nitrogen substituted for oxygen near the interface of amorphous Al2O3 with the (001) face of bixbyite In2O3, 7.2 Å into the bixbyite In2O3 from interface 1 by HISS (remark: one site in one model; a metastable level in HSE06; the defect moves or rebonds away from this site; includes a wider rearrangement of the stack; an unsure charge correction; the same calculation in HSE06 missed its lab check) => transition level above valence band of bixbyite In2O3 (+4/+3) 2.32 eV